r2SCAN gives an H atom in an interstitial site at the Σ9 (221) symmetric tilt grain boundary with tilt axis [1-10] in CsCl-type RuAl (preferred interstitial site, areal solute density 1/0.80 nm⁻²) (remark: not checked against measurements) a segregation energy from an interstitial site in bulk RuAl (negative if bound) of -0.44 eV.
r2SCAN predicts that interstitial O at the RuAl(110)/Ta-terminated WC-type TaN(0001) interface (lowest-energy interstitial site, 1 solute per 1.51 nm², 6:10 surface-cell coincidence, twist 24.7°, TaN strain 1.6% and -0.5%) (remark: not checked against measurements; an idealized interface, with no sites tried inside the TaN) has a segregation energy from an interstitial site in bulk RuAl (negative if bound) of -1.70 eV.
r2SCAN predicts that interstitial H at the coincidence interface of RuAl(110) with Si-terminated 3C-SiC(111) (1 solute per 1.64 nm², 13:20 surface unit cell match, twist angle 16.1°, SiC strain 0.8% and -1.3%) (remark: not checked against measurements; an idealized interface, with no sites tried inside the SiC) has a segregation energy from an interstitial site in bulk RuAl (negative if bound) (most stable site) of -0.71 eV.
RPBE gives interstitial H at the RuAl(110)/Ti-terminated TiN(111) interface (1 solute per 1.64 nm², 13:21 surface unit cell match, twist angle 11.3°, TiN strain 1.7% and -1.2%) (remark: not checked against measurements; an idealized interface, with no sites tried inside the TiN) a segregation energy from an interstitial site in bulk RuAl (negative if bound) (most stable site) of -0.60 eV.